Within LDA, a BaTiO3–BaZrO3 perovskite superlattice with (111) orientation (3 and 1 cation planes in turn, stress-free, space group Cm, pseudocubic axes a ≤ b ≤ c) (remark: the same calculation in PBEsol on the r2SCAN+rVV10 structure missed its lab check; functionals give different space groups) is found to have an optical permittivity along a of 6.08, an optical permittivity along b of 6.08 and an optical permittivity along c of 6.01.
Within PBEsol on r2SCAN+rVV10 geometries, a (101)-oriented TiO2/HfO2 superlattice in the rutile structure (P21/c phase, 3/1 stacking of cation planes, no applied stress, in the undistorted rutile frame) (remark: this method missed its lab check; the rutile cell can't hold a distortion that may lower it) is found to have an optical permittivity along a of 6.51, an optical permittivity along b of 6.62 and an optical permittivity along c of 7.56.
Within GGA-PBEsol, a SrTiO3–BaZrO3 perovskite superlattice with (111) orientation (repeat unit of 1 then 1 cation planes, zero applied stress, P1 symmetry, axes a ≤ b ≤ c of the pseudocubic cell) (remark: the same calculation in PBEsol on the r2SCAN+rVV10 structure missed its lab check; its symmetry isn't settled) is found to have an optical permittivity along a of 5.51, an optical permittivity along b of 5.51 and an optical permittivity along c of 5.55.
a BaTiO3–CaTiO3 perovskite superlattice with (001) orientation (1 and 1 cation planes in turn, stress-free, space group Pmm2, pseudocubic axes a ≤ b) was studied in PBEsol on r2SCAN+rVV10 geometries (remark: this method missed its lab check), where its optical permittivity along a equals 6.10, its optical permittivity along b equals 5.41 and its optical permittivity along c equals 6.09.